DFT results

Q: What does r²SCAN on HSE06 geometries give for a Si–Li defect pair (Si_Hf–Li_i) in monoclinic hafnia (P21/c) (charge 0, spin 1/2, about C1 symmetry, nucleus: O with 1 Li at 2.04 Å and 3 Hf at 2.10 to 2.15 Å, 2.87 Å from the atom with the most spin) (remark: this charge is never the stable one)?
A: The C_Q(¹⁷O) is 1.28 MHz and the local spin population from Voronoi analysis is 0.041 electrons.

Task: estimate the r²SCAN on HSE06 geometries result for an Y–vacancy defect pair (YHf–VO) in hafnon (hafnium silicate) (charge 0, spin 1/2, about Cs symmetry, nucleus: O with 1 Si at 1.63 Å and 2 Hf at 2.11 to 2.31 Å, 3.29 Å from the atom with the most spin, mean of 2 alike) (remark: this charge is never the stable one; the sign means little, as η is near 1).
Answer: C_Q(¹⁷O) -2.81 MHz

Q: What does r²SCAN on HSE06 geometries give for a Zn–H defect pair (Zn_Al–H_i) in α-aluminum oxide (R-3c) (charge -1, spin 1/2, about C3 symmetry, nucleus: O with 3 Al at 1.81 to 1.91 Å and 1 Zn at 1.99 Å, 2.11 Å from the atom with the most spin, mean of 3 alike) (remark: this charge is never the stable one)?
A: The C_Q(¹⁷O) is 1.99 MHz and the local spin population from Voronoi analysis is 0.058 electrons.

Task: estimate the r²SCAN on HSE06 geometries result for a Ca–Cl defect pair (CaZr–ClO) in m-zirconium dioxide (charge 0, spin 1/2, on the O site with 3 Zr at a mean 2.09 Å, about C1 symmetry, nucleus: O with 3 Zr at 2.06 to 2.18 Å, 2.44 Å from the atom with the most spin) (remark: this charge is never the stable one; the sign means little, as η is near 1).
Answer: C_Q(¹⁷O) -1.55 MHz

Task: estimate the r²SCAN on HSE06 geometries result for a Mg–W defect pair (MgHf–WHf) in HfZrO4 (HZO) (Pc) (polar orthorhombic phase, Hf and Zr in alternate (001) planes, charge -1, spin 1/2, about C1 symmetry, nucleus: O with 2 Zr at 2.13 to 2.22 Å, 1 W at 2.15 Å and 1 Mg at 2.16 Å, 2.15 Å from the atom with the most spin) (remark: the sign means little, as η is near 1).
Answer: C_Q(¹⁷O) -1.60 MHz

Q: What does r²SCAN on HSE06 geometries give for a Ti-on-Ge substitution (TiGe) in alpha-quartz germania (P3121) (charge +1, spin 1/2, about C1 symmetry, nucleus: O with 1 Ge at 1.85 Å and 1 Ti at 1.99 Å, with the most spin) (remark: a lower, rearranged state exists)?
A: The C_Q(¹⁷O) is -10.8 MHz and the local spin population from Voronoi analysis is 0.744 electrons.